Computed values

Crystal  Symmetry  Case  experiment  Theory  Result
CdTe  -  (001) biaxial strain, ε = +2.4%  unstrained CdTe (F-43m): band gap = 1.45 eV (298 K)  DFT-PBE  calculated band gap 0.42 eV
ZrTiO$_4$  Pc, monoclinic  (010) biaxial strain, ε = -3.6%  -  SCAN  mean electron mass 2.38 electron masses